Task: estimate the LC-ωPBE-D3(BJ)/SMD//B3LYP-D4 with no outer waters and a literature proton hydration energy result for the aqueous half-reaction [Fe(CN)(H2O)5]²⁺ + e⁻ ⇌ [Fe(CN)(H2O)5]⁺ (ligand, in any protonation state: cyanide) (remark: the same calculation in ωB97M-V/SMD missed its lab check; the method's mean absolute error on like measurements is 0.44 V).
Answer: standard reduction potential vs SHE 1.75 V